Simulation summary

At the harmonic transition-state theory on r2SCAN+rVV10//rev-vdW-DF2 level, NHN(ads) → NH(ads) + N(ads) on the Ir(111) surface (remark: the same calculation in rev-vdW-DF2 missed its lab check on barriers) shows a log10(k1/s⁻¹), forward step, T = 200 °C of 0.3, a log10(k1/s⁻¹), forward step, T = 300 °C of 2.6, a log10(k1/s⁻¹), forward step, T = 400 °C of 4.1 and a log10 of the reverse rate constant in s⁻¹ at 300 °C, per site at unit coverages of -9.5.
According to harmonic transition-state theory on rev-vdW-DF2, the surface reaction Mo(C2H5)Br3(ads) + H(ads) → MoBr3(ads) + C2H6(ads) on Mo(110) (remark: this method missed its lab check on barriers; a reactant or product has no intact minimum; further bonds break past the saddle) has a log10 k_fwd (s⁻¹ per site, unit coverages) at 200 °C of 2.4, a log10 k_fwd (s⁻¹ per site, unit coverages) at 300 °C of 4.3 and a log10 k_fwd (s⁻¹ per site, unit coverages) at 400 °C of 5.7.
At the harmonic transition-state theory on optB88-vdW//rev-vdW-DF2 level, BH2OH(ads) → BH2(ads) + OH(ads) on W(110) (remark: the same calculation in rev-vdW-DF2 missed its lab check on barriers) shows a log10(k1/s⁻¹), forward step, T = 200 °C of 6.9, a log10(k1/s⁻¹), forward step, T = 300 °C of 8.1, a log10(k1/s⁻¹), forward step, T = 400 °C of 8.9, a log10 of the reverse rate constant in s⁻¹ at 300 °C, per site at unit coverages of 5.3 and a log10 of the reactive sticking coefficient at 300 °C of 0.0.
At the harmonic transition-state theory on r2SCAN+rVV10//rev-vdW-DF2 level, the reaction CHNH* → CH* + NH* on Si-terminated C54-TiSi2(111) (remark: the same calculation in rev-vdW-DF2 missed its lab check on barriers; the surface itself rearranges) shows a log10(k1/s⁻¹), forward step, T = 200 °C of 2.8, a log10(k1/s⁻¹), forward step, T = 300 °C of 4.6, a log10(k1/s⁻¹), forward step, T = 400 °C of 5.9 and a log10 of the reverse rate constant in s⁻¹ at 300 °C, per site at unit coverages of 0.2.
At the harmonic transition-state theory on r2SCAN+rVV10//rev-vdW-DF2 level, ScCp2Cl* + Al(CH3)3* → ScCp2* + Al(CH3)3Cl* on the Al/Sc-terminated Al3Sc(111) surface (remark: the same calculation in rev-vdW-DF2 missed its lab check on barriers; a lower path, on which other bonds change too, may exist; only an estimate, as no saddle converged) shows a log10 k_fwd (s⁻¹ per site, unit coverages) at 200 °C of 5.5, a log10 k_fwd (s⁻¹ per site, unit coverages) at 300 °C of 6.8 and a log10 k_fwd (s⁻¹ per site, unit coverages) at 400 °C of 7.7.
According to harmonic transition-state theory on optB88-vdW//rev-vdW-DF2, the surface reaction CH3C(O)CHC(O)CHO(ads) + O(ads) → CH3C(O)CHC(O)CO(ads) + OH(ads) on Cu(111) (remark: the same calculation in rev-vdW-DF2 missed its lab check on barriers; the barrier may be too low, as DFT didn't follow the whole path) has a log10 k_fwd (s⁻¹ per site, unit coverages) at 200 °C of 6.1, a log10 k_fwd (s⁻¹ per site, unit coverages) at 300 °C of 7.6, a log10 k_fwd (s⁻¹ per site, unit coverages) at 400 °C of 8.7 and a log10 of the reverse rate constant in s⁻¹ at 300 °C, per site at unit coverages of 5.1.
At the harmonic transition-state theory on optB88-vdW//rev-vdW-DF2 level, the surface reaction c-C6(ads) → chain-C6(ads) on Ru(0001) (chain-C6: a chain of bare carbon atoms, ring-C6: a ring of bare carbon atoms) (remark: the same calculation in rev-vdW-DF2 missed its lab check on barriers) shows a log10(k1/s⁻¹), forward step, T = 200 °C of 5.6, a log10(k1/s⁻¹), forward step, T = 300 °C of 7.0, a log10(k1/s⁻¹), forward step, T = 400 °C of 8.0 and a log10 of the reverse rate constant in s⁻¹ at 300 °C of -0.1.
According to harmonic transition-state theory on optB88-vdW//rev-vdW-DF2, the reaction TiCpCl3* + Al(CH3)3* → Al(CH3)3Cl* + TiCpCl2* on Al-terminated Al3Ti(110) (remark: the same calculation in rev-vdW-DF2 missed its lab check on barriers; only an estimate, as no saddle converged) has a log10 k_fwd (s⁻¹ per site, unit coverages) at 200 °C of 5.9, a log10 k_fwd (s⁻¹ per site, unit coverages) at 300 °C of 7.1, a log10 k_fwd (s⁻¹ per site, unit coverages) at 400 °C of 7.9 and a log10 of the reverse rate constant in s⁻¹ at 300 °C, per site at unit coverages of 1.8.
At the harmonic transition-state theory on optB88-vdW//rev-vdW-DF2 level, the reaction CCO* → C2* + O* on Co(0001) (remark: the same calculation in rev-vdW-DF2 missed its lab check on barriers) shows a log10(k1/s⁻¹), forward step, T = 200 °C of -8.3, a log10(k1/s⁻¹), forward step, T = 300 °C of -4.8, a log10(k1/s⁻¹), forward step, T = 400 °C of -2.3 and a log10 of the reverse rate constant in s⁻¹ at 300 °C, per site at unit coverages of -2.9.
At the harmonic transition-state theory on RPBE//rev-vdW-DF2 level, SiHCl3(ads) → SiCl3(ads) + H(ads) on the Ni(111) surface (remark: the path may rise further; it probably has a faster way to split; only an estimate, as no saddle converged; further bonds break past the saddle; the reactant is unbound in this method, so this means little) shows a log10(k1/s⁻¹), forward step, T = 200 °C of 13.0, a log10(k1/s⁻¹), forward step, T = 300 °C of 13.1 and a log10(k1/s⁻¹), forward step, T = 400 °C of 13.1.
At the harmonic transition-state theory on optB88-vdW//rev-vdW-DF2 level, the reaction Al(Me-amd)(CH3)2* → Al(Me-amd)(CH3)* + CH3* on Rh(111) (Me-amd: N,N'-dimethylacetamidinate) (remark: the same calculation in rev-vdW-DF2 missed its lab check on barriers) shows a log10(k1/s⁻¹), forward step, T = 200 °C of 10.2, a log10(k1/s⁻¹), forward step, T = 300 °C of 10.7, a log10(k1/s⁻¹), forward step, T = 400 °C of 11.0, a log10 of the reverse rate constant in s⁻¹ at 300 °C, per site at unit coverages of 7.4 and a log10 of the reactive sticking coefficient at 300 °C of 0.0.
According to harmonic transition-state theory on RPBE//rev-vdW-DF2, the reaction Hacac* → acac* + H* on Al/Ir-terminated IrAl(110) (Hacac: acetylacetone (enol), acac: acetylacetonate) (remark: the reactant is unbound in this method, so this means little) has a log10(k1/s⁻¹), forward step, T = 200 °C of 9.3, a log10(k1/s⁻¹), forward step, T = 300 °C of 9.9 and a log10(k1/s⁻¹), forward step, T = 400 °C of 10.3.
According to harmonic transition-state theory on rev-vdW-DF2, the elementary step Ti(NH3)Br4* → Ti(NH2)Br4* + H* at the N/Ti-terminated (100) surface of TiN (remark: this method missed its lab check on barriers; a much lower path may exist) has a log10(k1/s⁻¹), forward step, T = 200 °C of -3.8, a log10(k1/s⁻¹), forward step, T = 300 °C of -1.1, a log10(k1/s⁻¹), forward step, T = 400 °C of 0.9 and a log10 of the reverse rate constant in s⁻¹ at 300 °C, per site at unit coverages of 5.5.
According to harmonic transition-state theory on r2SCAN+rVV10//rev-vdW-DF2, splitting of chemisorbed SiBrI3 into adsorbed SiI3 and a bromine adatom on Si-terminated NbSi2(10-12) (remark: the same calculation in rev-vdW-DF2 missed its lab check on barriers; the path may rise further; it probably has a faster way to split; only an estimate, as no saddle converged; further bonds break past the saddle) has a log10(k1/s⁻¹), forward step, T = 200 °C of 10.5, a log10(k1/s⁻¹), forward step, T = 300 °C of 10.8, a log10(k1/s⁻¹), forward step, T = 400 °C of 11.0, a log10 of the reverse rate constant in s⁻¹ at 300 °C, per site at unit coverages of -3.0 and a log10 of the reactive sticking coefficient at 300 °C of -0.2.
At the harmonic transition-state theory on r2SCAN+rVV10//rev-vdW-DF2 level, the surface reaction SiH2CH2CHCH2* → SiHCH2CHCH2* + H* on the Si-terminated PtSi(011) surface (axes b < a < c) (remark: the same calculation in rev-vdW-DF2 missed its lab check on barriers) shows a log10(k1/s⁻¹), forward step, T = 200 °C of 11.0, a log10(k1/s⁻¹), forward step, T = 300 °C of 11.3, a log10(k1/s⁻¹), forward step, T = 400 °C of 11.5 and a log10 of the reverse rate constant in s⁻¹ at 300 °C, per site at unit coverages of 5.6.
According to harmonic transition-state theory on RPBE//rev-vdW-DF2, the reaction AlH2(Me-amd)* → AlH(Me-amd)* + H* on Al-terminated θ-CuAl2(001) (Me-amd: N,N'-dimethylacetamidinate) has a log10(k1/s⁻¹), forward step, T = 200 °C of 6.8, a log10(k1/s⁻¹), forward step, T = 300 °C of 8.1, a log10(k1/s⁻¹), forward step, T = 400 °C of 8.9, a log10 of the reverse rate constant in s⁻¹ at 300 °C, per site at unit coverages of 9.2 and a log10 of the reactive sticking coefficient at 300 °C of -7.9.
According to harmonic transition-state theory on RPBE//rev-vdW-DF2, bond scission in adsorbed CH3C(O)CHC(CH2)O yielding CH2C(O)CHC(CH2)O* + H* on the Ni/Si termination of NiSi(010) (Miller indices for b < a < c) has a log10(k1/s⁻¹), forward step, T = 200 °C of 2.3, a log10(k1/s⁻¹), forward step, T = 300 °C of 4.1, a log10(k1/s⁻¹), forward step, T = 400 °C of 5.4 and a log10 of the reverse rate constant in s⁻¹ at 300 °C, per site at unit coverages of 5.3.
At the harmonic transition-state theory on r2SCAN+rVV10//rev-vdW-DF2 level, the reaction HN(CH3)2* → N(CH3)2* + H* on Si-terminated tetragonal MoSi2(112) precovered with 2.4 N(CH3)2 per nm² (1.24 nm² cell) (remark: the same calculation in rev-vdW-DF2 missed its lab check on clean surfaces' barriers) shows a log10(k1/s⁻¹), forward step, T = 200 °C of 2.5, a log10(k1/s⁻¹), forward step, T = 300 °C of 4.3, a log10(k1/s⁻¹), forward step, T = 400 °C of 5.6 and a log10 of the reverse rate constant in s⁻¹ at 300 °C, per site at unit coverages of 2.1.
According to harmonic transition-state theory on RPBE//rev-vdW-DF2, the splitting of CH2NH2* into CH2* and NH2* on the Mo3Si(110) surface with silicon as the outermost layer has a log10(k1/s⁻¹), forward step, T = 200 °C of 1.8, a log10(k1/s⁻¹), forward step, T = 300 °C of 3.9, a log10(k1/s⁻¹), forward step, T = 400 °C of 5.3 and a log10 of the reverse rate constant in s⁻¹ at 300 °C, per site at unit coverages of 1.8.
According to harmonic transition-state theory on rev-vdW-DF2, the conversion of adsorbed RhCl(PF3)2 and adsorbed hydrogen into adsorbed Rh(PF3)2 and adsorbed HCl on Al/Rh-terminated RhAl(110) (remark: this method missed its lab check on barriers; only an estimate, as no saddle converged) has a log10 k_fwd (s⁻¹ per site, unit coverages) at 200 °C of 7.3, a log10 k_fwd (s⁻¹ per site, unit coverages) at 300 °C of 8.6, a log10 k_fwd (s⁻¹ per site, unit coverages) at 400 °C of 9.4 and a log10 of the reverse rate constant in s⁻¹ at 300 °C, per site at unit coverages of 13.1.
At the harmonic transition-state theory on rev-vdW-DF2 level, the reaction CH3CCHC(CH3)O* → CH3CCHCCH3* + O* on Co/Si-terminated CoSi(100) (remark: this method missed its lab check on barriers) shows a log10(k1/s⁻¹), forward step, T = 200 °C of 7.3, a log10(k1/s⁻¹), forward step, T = 300 °C of 8.3, a log10(k1/s⁻¹), forward step, T = 400 °C of 9.1 and a log10 of the reverse rate constant in s⁻¹ at 300 °C, per site at unit coverages of 7.4.
At the harmonic transition-state theory on RPBE//rev-vdW-DF2 level, the splitting of SiClCH3* into CH3* and SiCl* on the TaSi2(10-12) surface with silicon as the outermost layer (remark: a lower path, on which other bonds change too, may exist) shows a log10(k1/s⁻¹), forward step, T = 200 °C of -1.6, a log10(k1/s⁻¹), forward step, T = 300 °C of 0.9, a log10(k1/s⁻¹), forward step, T = 400 °C of 2.7 and a log10 of the reverse rate constant in s⁻¹ at 300 °C, per site at unit coverages of 0.1.
According to harmonic transition-state theory on rev-vdW-DF2, the reaction CH2OH* → CHOH* + H* on Al/Ni-terminated NiAl(110) (remark: this method missed its lab check on barriers) has a log10(k1/s⁻¹), forward step, T = 200 °C of 5.7, a log10(k1/s⁻¹), forward step, T = 300 °C of 7.0, a log10(k1/s⁻¹), forward step, T = 400 °C of 7.8 and a log10 of the reverse rate constant in s⁻¹ at 300 °C, per site at unit coverages of 9.0.
According to harmonic transition-state theory on RPBE//rev-vdW-DF2, the reaction AlH2(Cp)* → AlH(Cp)* + H* on Al/Co-terminated CoAl(110) has a log10(k1/s⁻¹), forward step, T = 200 °C of 12.9, a log10(k1/s⁻¹), forward step, T = 300 °C of 13.0, a log10(k1/s⁻¹), forward step, T = 400 °C of 13.0, a log10 of the reverse rate constant in s⁻¹ at 300 °C, per site at unit coverages of 12.8 and a log10 of the reactive sticking coefficient at 300 °C of 0.0.